With DFT-r2SCAN, we obtain for Al₂(HPO₃)₃ (P6₃/m, hexagonal) an electric field gradient (EFG) Vzz at aluminum nuclei of 0.24 ×10²¹ V/m², an asymmetry parameter η of the Al EFG tensor of 0.00, an unsigned quadrupole coupling constant (QCC) of Al of 0.839 MHz, a highest Al NQR frequency of 0.252 MHz, an electric field gradient (EFG) Vzz at hydrogen nuclei of 1.79 ×10²¹ V/m² and an asymmetry parameter η of the H EFG tensor of 0.00.
Calculations on SrAg₂RuF₈ (P2/m, monoclinic) with DFT-r2SCAN yield an electric field gradient (EFG) Vzz at ruthenium nuclei of 17.2 ×10²¹ V/m², an asymmetry parameter η of the Ru EFG tensor of 0.32, an unsigned quadrupole coupling constant (QCC) of Ru of 192 MHz and a highest Ru NQR frequency of 56.4 MHz.
With DFT-r2SCAN, we obtain for V₆FePd (Pm-3, cubic) an electric field gradient (EFG) Vzz at vanadium nuclei of 2.73 ×10²¹ V/m², an asymmetry parameter η of the V EFG tensor of 0.43, an unsigned quadrupole coupling constant (QCC) of V of 3.43 MHz, a highest V NQR frequency of 0.720 MHz, an electric field gradient (EFG) Vzz at iron nuclei of 0.00 ×10²¹ V/m² and an electric field gradient (EFG) Vzz at palladium nuclei of 0.00 ×10²¹ V/m².
Calculations on K₂MnBr₄Cl₂ (I4/mmm, tetragonal) with r2SCAN+U+rVV10 yield an electric field gradient (EFG) Vzz at potassium nuclei of -0.178 ×10²¹ V/m², an asymmetry parameter η of the K EFG tensor of 0.00, an unsigned quadrupole coupling constant (QCC) of K of 0.259 MHz, a highest K NQR frequency of 0.130 MHz, an electric field gradient (EFG) Vzz at manganese nuclei of -1.46 ×10²¹ V/m² and an asymmetry parameter η of the Mn EFG tensor of 0.01.
With DFT-r2SCAN, we obtain for Cs₂TiH₄F₁₀ (P2₁/c, monoclinic) an electric field gradient (EFG) Vzz at cesium nuclei of 2.46 ×10²¹ V/m², an asymmetry parameter η of the Cs EFG tensor of 0.58, an unsigned quadrupole coupling constant (QCC) of Cs of 0.204 MHz, a highest Cs NQR frequency of 0.042 MHz, an electric field gradient (EFG) Vzz at titanium nuclei of -2.81 ×10²¹ V/m² and an asymmetry parameter η of the Ti EFG tensor of 0.30.
With DFT-r2SCAN, we obtain for GdY₂SbO₇ (Cmcm, orthorhombic) an electric field gradient (EFG) Vzz at gadolinium nuclei of -21.1 ×10²¹ V/m², an asymmetry parameter η of the Gd EFG tensor of 0.97, an unsigned quadrupole coupling constant (QCC) of Gd of 649 MHz, a highest Gd NQR frequency of 372 MHz, an electric field gradient (EFG) Vzz at yttrium nuclei of -8.52 ×10²¹ V/m² and an asymmetry parameter η of the Y EFG tensor of 0.72.
Calculations on CsAu(SO₄)₂ (P2₁/c, monoclinic) with DFT-r2SCAN yield an electric field gradient (EFG) Vzz at cesium nuclei of 5.08 ×10²¹ V/m², an asymmetry parameter η of the Cs EFG tensor of 0.84, an unsigned quadrupole coupling constant (QCC) of Cs of 0.422 MHz and a highest Cs NQR frequency of 0.083 MHz.
Calculations on KSc₅S₈ (C2/m, monoclinic) with DFT-r2SCAN yield an electric field gradient (EFG) Vzz at potassium nuclei of -1.60 ×10²¹ V/m², an asymmetry parameter η of the K EFG tensor of 0.89, an unsigned quadrupole coupling constant (QCC) of K of 2.33 MHz and a highest K NQR frequency of 1.31 MHz.
With DFT-r2SCAN, we obtain for Sc2PdAl (P4/mmm) an electric field gradient (EFG) Vzz at scandium nuclei of 0.45 ×10²¹ V/m², an asymmetry parameter η of the Sc EFG tensor of 0.00, an unsigned quadrupole coupling constant (QCC) of Sc of 2.40 MHz, a highest Sc NQR frequency of 0.514 MHz, an electric field gradient (EFG) Vzz at palladium nuclei of -3.75 ×10²¹ V/m² and an asymmetry parameter η of the Pd EFG tensor of 0.00.
With DFT-r2SCAN, we obtain for Cu₃Si (P6₃/mmc, hexagonal) an electric field gradient (EFG) Vzz at silicon nuclei of -1.40 ×10²¹ V/m² and an asymmetry parameter η of the Si EFG tensor of 0.00.
Calculations on TiRhIr₂ (P4/mmm, tetragonal) with DFT-r2SCAN yield an electric field gradient (EFG) Vzz at titanium nuclei of -0.71 ×10²¹ V/m², an asymmetry parameter η of the Ti EFG tensor of 0.00, an unsigned quadrupole coupling constant (QCC) of Ti of 4.26 MHz, a highest Ti NQR frequency of 0.913 MHz, an electric field gradient (EFG) Vzz at rhodium nuclei of -2.35 ×10²¹ V/m² and an asymmetry parameter η of the Rh EFG tensor of 0.00.
Calculations on Zr₃Zn₂Al (P4/mmm, tetragonal) with DFT-r2SCAN yield an electric field gradient (EFG) Vzz at zinc nuclei of -2.23 ×10²¹ V/m², an asymmetry parameter η of the Zn EFG tensor of 0.00, an unsigned quadrupole coupling constant (QCC) of Zn of 6.59 MHz, a highest Zn NQR frequency of 1.98 MHz, an electric field gradient (EFG) Vzz at aluminum nuclei of -2.38 ×10²¹ V/m² and an asymmetry parameter η of the Al EFG tensor of 0.00.